MgIrAuZn (#47) by r2SCAN => L* (CIELAB colour) 79, a* value -1, b* value 7, chroma (C*ab) 7
Y2Rh3Si (R-3m) by r2SCAN => L* (CIELAB colour) 81, a* value 0.00, b* value 1, chroma (C*ab) 1
Pd2ZnAl6 (C2/m) by r2SCAN => L* (CIELAB colour) 88, a* value 0.00, b* value 7, chroma (C*ab) 7
Fe₄Rh (#12) by r2SCAN => L* (CIELAB colour) 79, a* value 1, b* value 3, chroma (C*ab) 3